Calculated properties

PBEsol ΔSCF on r2SCAN+rVV10 geometries predicts that a Hf atom (bonded to 4 I, and to O of the surface) of intact adsorbed HfI4 on α-cristobalite SiO₂ (101) with silanol number αOH = 4.9 nm⁻² (single silanols) (coverage 0.61 per nm²) (remark: not checked against measurements; less sure for a transition metal in a compound) has a hafnium 4f7/2 core-electron binding energy shift (ΔCEBE) from Hf bonded to 4 I in gaseous HfI₄ of -0.60 eV.